DFT results

With r2SCAN+rVV10, we obtain for TiCl$_{4}$ on an otherwise clean Ti(0001) surface (adsorbed as the whole molecule, 0.84 per square nanometre) (remark: partly dissociated, with a bond stretched by over 18%; may include a change of the slab's magnetic state; the slab's magnetism is unchecked; the slab's magnetism is probably much exaggerated; at best metastable, as a reacted form is lower in r2SCAN+rVV10) a work function shift upon adsorption of -0.38 eV and an adsorbate spin magnetic moment from Hirshfeld partitioning (absolute value) of 1.99 Bohr magnetons.
With HSE06, we obtain for Ni on Ge's site in diamond-cubic Ge (Fd-3m) (net spin 2 μB at charge 0 and 1 μB at charge -1) (remark: the spin is unsure) a generalised configuration coordinate offset ΔQ between the 0 and -1 charge states of 3.86 amu^½ Å and a largest shift in atomic position between the relaxed 0 and -1 charge states of 0.22 Å.
Calculations on the coherent Ag/TiN(100) film-substrate system, with Ag strained to the bare substrate with RPBE (remark: the same calculation in r2SCAN+rVV10 missed its lab check on wetting) yield an energy change per atom on transferring metal from its unstrained bulk to monolayer 1 (negative when it wets) of 0.48 eV, a film growth energy per atom for monolayer 2, referenced to the relaxed bulk metal of 0.01 eV, a film growth energy per atom for monolayer 3, referenced to the relaxed bulk metal of -0.05 eV, a Δγ = (E$_{ML}$/sub − E$_{sub}$ − N E$_{bulk}$)/A of 0.86 J/m^2 and a monolayer binding energy per adatom, relative to atoms in vacuum, for the first ML (> 0 if bound) of 1.54 eV.
With rev-vdW-DF2, we obtain for Mo substituting for one Ta atom at a depth of 4.6 Å in Ta(110) (remark: this method missed its lab check on pure metals) a formation energy of substitutional Mo on the Ta site (referenced to the elemental solids) of -0.39 eV.
With r2SCAN+rVV10 on rescaled PBEsol geometries, we obtain for the cobalt disilicide(221) surface (unreconstructed fluorite lattice, miscut from (111), terraces capped by a whole Si-Co-Si triple layer, second most favourable edge in PBEsol with chemical potentials halfway between their limits, 4-coordinate Si as the most undercoordinated atom, 1 additional Si atom per repeat compared with the bulk and terraces) (remark: not checked against measurements) a surface energy (chemical potentials midway between the pure elements' limits) of 2.32 J/m^2.
Calculations on InGaZnO$_{4}$ in the R3m structure with 11.1% Zr occupancy of the In positions (dopant density 1.4×10²¹ cm⁻³) (non-SOC calculation, crystal with distinct Ga and Zn layers, ordered array of charge-neutral dopants, undoped lattice constants from r2SCAN) with TASK on r2SCAN geometries (remark: the same calculation in HSE06 missed its lab check) yield a Fermi energy referenced to the VBM of 3.913 eV, an absorption-edge blueshift of 1.257 eV, an optical effective mass of the conduction electrons of 0.492 m_e and a plasma energy E$_{p}$ without background dielectric screening of 1.96 eV.
Calculations on a N substitutional on O in IGZO (No. 10) (Ga/Zn row ordering, q = +4, point group C1) with PBEsol at r2SCAN's lattice (remark: further local modes may be missing) yield an interatomic distance d_N–O from the defect N, averaged over 2 adjacent O atoms of 1.360 Å.
Calculations on the reaction [MoCl(OH)$_{3}$(H$_{2}$O)$_{2}$](aq) ⇌ [MoCl(OH)$_{4}$(H$_{2}$O)]⁻(aq) + H⁺(aq) with PBE0-D3(BJ)/SMD//B3LYP-D4 with 12 explicit outer waters (remark: the same calculation in ωB97M-V/SMD missed its lab check; the method's mean absolute error on like measurements is 2.2 log units) yield an ionisation constant pKa at 25 °C of 4.8.
With r2SCAN-D4//ωB97X-D3(BJ), we obtain for the reaction Si(SiH$_{3}$)$_{2}$(g) → Si(SiH$_{3}$)(g) + SiH$_{3}$(g) (remark: not checked against measurements) a bond dissociation energy at 0 K of 2.54 eV.
With ωB97M-V/SMD//B3LYP-D4, we obtain for the Si-N cleavage reaction in the SiN_x wet etch by aqueous H$_{3}$PO$_{4}$ (model cluster Si(NH$_{2}$)$_{2}$F-NH$_{2}$) (3 additional explicit water molecules, 1 M etchant, associative mechanism) (remark: this method missed its lab check; ωB97M-V's Si-N barriers are far below those from measured etch rates) a Gibbs free energy barrier at 25 °C (largest rise from the reactants or any preceding minimum) of 41.3 kJ mol⁻¹ and a lg(k/s⁻¹) per bond from Eyring theory at 25 °C and c(etchant) = 1 mol/L of 5.6.
With HSE06 on r2SCAN geometries, we obtain for a Ga atom (neighbours O at 1.84, 1.86 and 1.91 Å; H at 1.61 Å; nearest metal Ga at 2.86 Å; 1.55 Å from the defect) at an O vacancy holding one H (charge 0; as H on metal; the missing O was bonded to 2 Ga and 1 Zn; nearest metals Ga at 1.6 Å, Ga at 2.0 Å, Zn at 2.2 Å, Ga at 3.3 Å and Ga at 3.5 Å) in a-GaZnO (Ga:Zn = 1:1) (remark: not checked against measurements; a learned potential made the glass; it may ionize in a larger cell; this method's Ga and In couplings were 30 to 70% too small in two measured radicals; the isotropic part lacks core polarization; this form is never the stable one in HSE06) a ⁶⁹Ga isotropic hyperfine coupling constant of -102 MHz, a ⁶⁹Ga principal HFCC (smallest in magnitude) of -86.0 MHz, a principal value of A(⁶⁹Ga) with the second-largest magnitude of -107 MHz and a principal value of A(⁶⁹Ga) with the largest magnitude of -112 MHz.
Calculations on vacancy-compensated HfO$_{2}$:Sr (space group Pca21, 6.25 at.% Sr on a cation basis, 3.12% of O sites empty, dopants filling neighboring cation planes ⊥ c in turn) (σ = 0, Hf$_{30}$Sr$_{2}$O$_{62}$ simulation cell, monodomain, direction 1 = longest axis, direction 3 = +P defined from the fluorite structure) with PBEsol (remark: not checked against measurements) yield an e$_{33}$ of -1.20 C/m², an e$_{31}$ of -1.13 C/m², an e$_{32}$ of -1.99 C/m², an e$_{15}$ of -0.14 C/m² and an e$_{24}$ of 0.57 C/m².